Computed values

| compound | symmetry | case | experimental value | method | remark | result |
|---|---|---|---|---|---|---|
| ordered In0.5Ga0.5Sb | R-3m | - | In0.5Ga0.5Sb (alloy, F-43m): band gap = 0.34 eV | r2SCAN meta-GGA | - | calculated band gap 0.00 eV |
| otavite (CdCO3) | - | - | - | DFT (PBEsol) | - | mean electron mass 0.58 electron masses |
| SrZrSe3 | Pnma | +0.5% [001] uniaxial strain | - | DFT (PBEsol) | - | volume 25.0 Å³ per atom |
| Ba2UMgS6 | Fm-3m | - | - | MGGAC | - | hole mass (harmonic mean over directions) 0.686 m_e |
| ZnAg3 | Pm-3m | - | - | vdW-DF-cx | - | bulk modulus 115 GPa |
| Ti2Co | I4/mmm | - | - | r2SCAN meta-GGA | - | density of states within about 0.2 eV of the Fermi level 0.771 states/eV per atom; mean Fermi velocity 3.362 10⁵ m/s; spin polarisation near the Fermi level 2.86 %; largest spin moment on one atom 1.240 μB |
| Fe2NiPdTe8 | C2/m | - | - | PBEsol+DMFT | - | largest lasting moment of a d shell in the paramagnet 0.664 μB; largest instantaneous moment of a d shell 1.745 μB; mass enhancement of the quasiparticles 1.481 |
| Ta2W3 | I4/mmm | - | - | HSEsol | - | volume 16.3 Å³ per atom |
| Zr2ScN | P6_3/mmc | - | - | SevenNet-0 (machine-learned potential) | - | elastic constant C44 20.40 GPa; Poisson's ratio (Hill average) 0.366; longitudinal speed of sound in a polycrystal 4.969 km/s; transverse speed of sound in a polycrystal 2.284 km/s; elastic Debye temperature 288.1 K |
| TlSbF6 | R-3 | same cell size and shape as TlUF6 | - | PBEsol+SOC | - | mean electron mass 0.98 electron masses |
| CaPb4Te5 | I4/m | - | - | DFT-LDA | doubtful: it includes the strain energy of another functional's geometry | energy of formation -0.59 eV per atom |
| C12H16HgN2S8 | C2/m | - | - | CAM-B3LYP+SOC | - | calculated band gap 5.14 eV |
| Y2InC | P63/mmc | - | - | DFT (PBEsol) | - | elastic constant C33 138.7 GPa; elastic constant C44 29.96 GPa; Poisson's ratio (Hill average) 0.293; longitudinal speed of sound in a polycrystal 4.545 km/s; transverse speed of sound in a polycrystal 2.457 km/s; elastic Debye temperature 290.5 K |
| CoNi2Zn | P4/mmm | - | - | MS1 | - | density of states within about 0.2 eV of the Fermi level 0.645 states/eV per atom; mean Fermi velocity 3.786 10⁵ m/s; spin polarisation near the Fermi level -52.37 %; largest spin moment on one atom 2.023 μB |
| YAuOS | Cmme | - | - | B3LYP | - | calculated smallest direct gap 1.676 eV |
| Y3Zn2Ga | P-3m1 | (0001)-plane biaxial strain: +2.4%, cell clamped out of plane | - | HSE06 hybrid DFT | - | calculated band gap 0.00 eV |